First-principles data

m-HfO<sub>2</sub>, B<sub>i</sub>, net spin moment: 0 μB for charge +3, 1 μB for charge +2, metastable defect configuration for charge +2 | HISS (remark: one charge is never the lowest (negative U)) | mass-weighted displacement ΔQ between charge states +3 and +2: 3.04 amu^½ Å | largest shift in atomic position between the relaxed +3 and +2 charge states: 0.15 Å
beta-Si3N4 (P63/m), Sb on N's site, on the N site with 3 Si neighbours at a mean 1.74 Å, net spin 1 μB at charge +1 and 0 μB at charge 0 | HISS (remark: it has rearranged away from the named sites; one charge is never the lowest (negative U)) | mass-weighted displacement ΔQ between charge states +1 and 0: 2.53 amu^½ Å | largest shift in atomic position between the relaxed +1 and 0 charge states: 0.37 Å
Si, (v<sub>Si</sub> + F<sub>i</sub>) complex, total magnetic moment 1 μB for q = 0 and 2 μB for q = -1 | HSE06 hybrid DFT (remark: the spin is unsure) | mass-weighted displacement ΔQ between charge states 0 and -1: 4.18 amu^½ Å | largest shift in atomic position between the relaxed 0 and -1 charge states: 0.34 Å
4H-SiC (No. 186), Au<sub>i</sub>, net spin moment: 1 μB for charge +2, 0 μB for charge +1, metastable defect configuration for charge +1 | HISS | mass-weighted displacement ΔQ between charge states +2 and +1: 1.37 amu^½ Å | largest shift in atomic position between the relaxed +2 and +1 charge states: 0.09 Å